First-principles data

cubic ZnSe (zinc monoselenide) (F-43m, no. 216), shifted (110) antiphase boundary, after sliding sideways from the ideal structure, repeated every 30 Å by HSE06 on r2SCAN geometries (remark: not checked against measurements) -> calculated band gap of the perfect crystal 2.420 eV
(NH2 + H)/Si(100)-(2×1) (1 NH2 and 1 H per dimer, all NH2 on the same side of the row), (dimethylamino)trimethylsilane adsorbed, 1.18 nm² cell by r2SCAN+rVV10 (remark: not checked against measurements) -> adsorption energy for molecular (undissociated) adsorption, negative if favorable -0.55 eV
gaseous SeMe(NiPr2) by PBE0-D3(BJ) -> dipole moment 0.92 D, energy of the highest occupied molecular orbital -6.11 eV, calculated ΔE_HOMO-LUMO 5.87 eV, E_ZPE 609.1 kJ/mol, standard-state entropy at 298 K 459 J/(mol K), strongest infrared absorption peak, harmonic wavenumber 3136 cm^-1
interstitial F in amorphous In-Ga-Zn oxide (In:Ga:Zn = 4:1:1), at a site where it rests at charge -1 as a fluoride ion, with F bonded to In at 2.13 Å, In at 2.17 Å, Fermi level at the conduction band minimum, against ½F2 by HSE06 (relaxed in HSE06) (remark: a learned potential made the glass; not checked against measurements; one site in one model; includes a lasting rearrangement of the glass) -> formation energy at charge -1 -3.02 eV
amorphous indium gallium zinc oxide with an atomic ratio of In:Ga:Zn = 1:2:1, Ga atom (bonded to 4 O; 3.91 Å from the defect) at an O vacancy holding one H (charge -1; as H on metal; the missing O was bonded to 1 In and 2 Ga; nearest metals In at 1.6 Å, Ga at 1.7 Å, Ga at 2.0 Å, Zn at 3.4 Å and In at 3.8 Å) by HSE06 on r2SCAN geometries (remark: such values missed their lab check; a learned potential made the glass; metals trap two of the electrons, and in HSE06 such forms are almost never as stable as charge +1) -> C_Q (e²qQ/h) of ⁷¹Ga 17.0 MHz
F-covered bixbyite In2O3(111) with 3.4 F atoms per nm², reaction In* + 3 F* + 3 H(Me2amd)(g) → In vacancy + In(Me2amd)3(g) + 3 HF(g) (Me2amd = N,N'-dimethylacetamidinate) at a top In atom (originally bonded to 3 O and 3 F), 1.78 nm² cell by r2SCAN+rVV10 (remark: this method missed its lab check on which materials etch) -> ΔE_rxn per atom removed (overall reaction) 6.04 eV
a-SiO2 slab with 4.1 surface OH per nm², tetrakis(dimethylamido)hafnium adsorbed on a full inhibitor layer of 1,2,4-triazole (bound by triazole + OH* → C2H2N3* + H2O; 3.4 per nm²), less one molecule per cell,, 1.45 nm² cell by transition-state theory on HSE06-D3(BJ)//r2SCAN+rVV10 (remark: not checked against measurements; one patch of a glass that a learned potential made; the slab has a lower form; with estimated vibrations) -> log10 of the rate coefficient for molecular desorption in s⁻¹ at 150 °C 10.9
hexagonal NaTl (sodium thallide) (P6_3/mmc, no. 194), r2SCAN structure by r2SCAN + spin-orbit coupling + Boltzmann transport with a constant mean free path (remark: the same calculation in r2SCAN missed its lab check; its Fermi surface is small, so slight doping could change this greatly; so anisotropic that a polycrystal's value can lie far from the mean) -> weak-field ordinary Hall coefficient at 295 K with the magnetic field along the a axis 216 ×10⁻¹⁰ m³/C, normal Hall coefficient at 295 K in a weak magnetic field parallel to c (negative for n-type conduction) -12.7 ×10⁻¹⁰ m³/C, direction-averaged ordinary low-field Hall coefficient R_H at 295 K (negative for electrons) 139 ×10⁻¹⁰ m³/C
gas-phase abstraction pathway from InCl3 + SiCl3 to InCl2 + SiCl4 by ωB97M-V on a saddle from the learned potential OrbMol-v2 (remark: not checked against measurements; DFT didn't confirm this saddle) -> doublet transition-state energy without ZPE, relative to the free reactants -21.3 kJ/mol
the gas-phase reaction MoO2Br2 + SiF(OSiH3)3 → MoO2BrF + SiBr(OSiH3)3, second reactant: a molecular model of a fluoride; surface modeled: silica by transition-state theory with Eckart tunneling on r2SCAN-D4//ωB97X-D3(BJ) (remark: not checked against measurements) -> log₁₀ of the second-order rate constant (cm³ molecule⁻¹ s⁻¹) in the infinite-pressure limit at 100 °C -33.0, log₁₀ of the second-order rate constant (cm³ molecule⁻¹ s⁻¹) in the infinite-pressure limit at 200 °C -29.6, log₁₀ of the second-order rate constant (cm³ molecule⁻¹ s⁻¹) in the infinite-pressure limit at 300 °C -27.3, log₁₀ of the second-order rate constant (cm³ molecule⁻¹ s⁻¹) in the infinite-pressure limit at 400 °C -25.7
P in the symmetric tilt Σ3(111)/[1-10] GB of fcc Ir, one solute atom per 0.77 nm² by PBEsol (remark: only its sign in r2SCAN was checked against measurements) -> solute-induced change in the work of separation per solute atom in the Rice-Wang model, solute staying where cleavage leaves it (negative = embrittling) -1.20 eV
tetragonal MoSi2 (moly disilicide) (I4/mmm, no. 139), vacancy-mediated Al diffusion, on Si's site, paired with a vacancy of Si by r2SCAN (remark: not checked against measurements; activation energies built on it missed their lab check) -> barrier to migration parallel to the (001) plane 0.56 eV, E_m (3D), upper bound 1.94 eV, highest transition-state energy among the impurity hops, referenced to the ground-state impurity–vacancy complex 0.51 eV